First-principles data

At the HISS level, a W vacancy (V_W) close to the interface between amorphous HfO2 and the underlying monolayer WSe2 (3.2 Å into the monolayer WSe2 from interface 1, at a site bonded to 6 Se) (remark: one site in one model; the carrier is trapped on other atoms nearby; not converged with the cell's size; a broken-symmetry spin state; the same calculation in HSE06 missed its lab check) shows an energy separation from the monolayer WSe2 VBM up to the (-2/-4) transition level of 1.05 eV.